compound & space group & system & theory & remark & result & observed \\
\hline
ZrIr2In & Fm-3m & - & TM & - & density of states within about 0.2 eV of the Fermi level 0.964 states/eV per atom; mean Fermi velocity 3.049 10⁵ m/s & - \\
Ta2WCu & Fm-3m & - & rMS-RPBEl & - & density of states within about 0.2 eV of the Fermi level 0.823 states/eV per atom; mean Fermi velocity 3.493 10⁵ m/s & - \\
Ba2Zn2GeSn & P-6m2, no. 187 & - & HSE06 & - & density of states within about 0.2 eV of the Fermi level 0.222 states/eV per atom & - \\
TiWMoIr & F-43m, no. 216 & - & r2SCAN & - & density of states within about 0.2 eV of the Fermi level 0.683 states/eV per atom; mean Fermi velocity 3.763 10⁵ m/s; Drude plasma energy (mean over directions) 4.251 eV; resistivity times mean free path, ρλ (mean over directions) 11.50 10⁻¹⁶ Ω m² & - \\
LaNiN & P42/mmc, no. 131 & - & HSE06 & - & density of states within about 0.2 eV of the Fermi level 0.093 states/eV per atom & - \\
HfIrGe & P-6m2, no. 187 & - & PBEsol & - & density of states within about 0.2 eV of the Fermi level 0.647 states/eV per atom; mean Fermi velocity 4.360 10⁵ m/s; shear modulus (Hill average) 91.15 GPa; Young's modulus (Hill average) 238.0 GPa; elastic constant C11 383.1 GPa; elastic constant C12 203.3 GPa & - \\
BaTeSe2 & P4mm, no. 99 & biaxially strained by -1% in the (001) plane & BEEF-vdW & doubtful: the k-points may have missed a band edge, or a crossing of bands & density of states within about 0.2 eV of the Fermi level 0.020 states/eV per atom & - \\
ZrPtGe & P63mc, no. 186 & - & SCAN & - & density of states within about 0.2 eV of the Fermi level 0.240 states/eV per atom & - \\
Hg4SSeTe2 & R-3m, no. 166 & at a pressure of 1.5 GPa & rMGGAC & - & density of states within about 0.2 eV of the Fermi level 0.449 states/eV per atom & - \\
ZrNbWPd & Immm & - & OFR2 & - & density of states within about 0.2 eV of the Fermi level 0.798 states/eV per atom & - \\
CoSi & Pnma, no. 62 & uniaxial strain ε = -0.5% along [010] & HSE06 & - & density of states within about 0.2 eV of the Fermi level 0.158 states/eV per atom & - \\
Hf4N & Pm-3m, no. 221 & - & M06-SX & - & density of states within about 0.2 eV of the Fermi level 0.563 states/eV per atom & - \\
VTiSn2C4 & P3m1 & - & r2SCAN & - & density of states within about 0.2 eV of the Fermi level 0.330 states/eV per atom & - \\
L10 MnAl & - & uniaxial strain ε = +0.5% along [100] & BEEF-vdW & - & density of states within about 0.2 eV of the Fermi level 0.547 states/eV per atom; mean Fermi velocity 4.592 10⁵ m/s; spin polarisation near the Fermi level -41.29 %; largest spin moment on one atom 2.384 μB; energy relative to the unstrained cell 0.183 meV/atom; uniaxial stress, positive in tension 0.987 GPa & unstrained MnAl (τ, P4/mmm): ordered moment 1.94 μB (for Mn) \\
YAlGa & P-6m2, no. 187 & - & r2SCAN+D3(BJ)-ATM & - & density of states within about 0.2 eV of the Fermi level 0.352 states/eV per atom; mean Fermi velocity 6.860 10⁵ m/s; Drude plasma energy (mean over directions) 4.798 eV; Drude plasma energy (in the basal plane) 4.316 eV; Drude plasma energy (along c) 5.641 eV; resistivity times mean free path, ρλ (mean over directions) 15.80 10⁻¹⁶ Ω m² & - \\
Ti4Ru & I4/m & on the lattice of Zr4Ru & r2SCAN+SOC & - & density of states within about 0.2 eV of the Fermi level 1.535 states/eV per atom & - \\
Nb3B4 & Immm, no. 71 & biaxially strained by -2.4% in the (100) plane & PBEsol & - & density of states within about 0.2 eV of the Fermi level 0.273 states/eV per atom; energy relative to the unstrained cell 25.06 meV/atom; mean in-plane stress, positive in tension -16.96 GPa & - \\
MnCo5Ni2 & I4/mmm & - & HSE06 & - & density of states within about 0.2 eV of the Fermi level 0.263 states/eV per atom; spin polarisation near the Fermi level -8.84 %; largest spin moment on one atom 3.848 μB & - \\
LuSc2N & R-3m & - & MS-PBEl & - & density of states within about 0.2 eV of the Fermi level 1.252 states/eV per atom; mean Fermi velocity 1.675 10⁵ m/s & - \\
Y2CuZnP2O2 & P-4m2 & on the lattice of Y2CuZnAs2O2 & r2SCAN & - & density of states within about 0.2 eV of the Fermi level 0.197 states/eV per atom & - \\
W2CoCu & Pmm2, no. 25 & with the lattice vectors of W2CoPt & PBEsol & - & density of states within about 0.2 eV of the Fermi level 0.833 states/eV per atom; mean Fermi velocity 3.201 10⁵ m/s; Drude plasma energy (mean over directions) 4.573 eV; resistivity times mean free path, ρλ (mean over directions) 9.089 10⁻¹⁶ Ω m² & - \\
HfIr2Ga & I4/mmm, no. 139 & - & WC & - & density of states within about 0.2 eV of the Fermi level 0.223 states/eV per atom; mean Fermi velocity 8.771 10⁵ m/s & - \\
CaMgAu2 & P4/mmm, no. 123 & [100]–[001] shear strain: +2.4% & HISS & - & density of states within about 0.2 eV of the Fermi level 0.333 states/eV per atom; mean Fermi velocity 9.304 10⁵ m/s; energy relative to the unstrained cell 0.984 meV/atom; shear stress 0.619 GPa & - \\
Nb2CSb & P63/mmc, no. 194 & with the lattice vectors of Hf2CSb & r2SCAN & - & density of states within about 0.2 eV of the Fermi level 0.701 states/eV per atom & - \\
Zr2TaNbGe2 & Immm, no. 71 & +3% equibiaxial strain in (001), other strain components zero & PBEsol & - & density of states within about 0.2 eV of the Fermi level 0.522 states/eV per atom; energy relative to the unstrained cell 36.19 meV/atom; mean in-plane stress, positive in tension 9.764 GPa & - \\
CaLaAg2 & Fm-3m, no. 225 & - & mBEEF & - & density of states within about 0.2 eV of the Fermi level 0.763 states/eV per atom; mean Fermi velocity 4.549 10⁵ m/s & - \\
Sc3Co2Ga & P4/mmm, no. 123 & uniaxial strain ε = -3.6% along [001] & HSE06 & - & density of states within about 0.2 eV of the Fermi level 0.347 states/eV per atom; spin polarisation near the Fermi level 31.11 %; largest spin moment on one atom 1.673 μB; uniaxial stress, positive in tension -5.027 GPa & - \\
NbRuSi & P-6m2 & - & PBEsol & - & density of states within about 0.2 eV of the Fermi level 0.519 states/eV per atom; mean Fermi velocity 5.425 10⁵ m/s; shear modulus (Hill average) 94.50 GPa; Young's modulus (Hill average) 250.6 GPa; elastic constant C11 417.9 GPa; elastic constant C12 247.0 GPa & - \\
Ga2Al2BSb5 & R3m, no. 160 & - & LDA & - & density of states within about 0.2 eV of the Fermi level 0.035 states/eV per atom & - \\
TiNb2Ta2N5 & P3m1 & - & LDA (VWN) & - & density of states within about 0.2 eV of the Fermi level 0.301 states/eV per atom & - \\
Sc3Pd2Ni & P4/mmm, no. 123 & -3% [110] uniaxial strain, lateral dimensions fixed & r2SCAN & - & density of states within about 0.2 eV of the Fermi level 0.569 states/eV per atom; uniaxial stress, positive in tension -5.644 GPa & - \\
GeTe2 & P-3m1, no. 164 & with the lattice vectors of SiTe2 & LDA & - & density of states within about 0.2 eV of the Fermi level 0.670 states/eV per atom; mean Fermi velocity 6.392 10⁵ m/s & - \\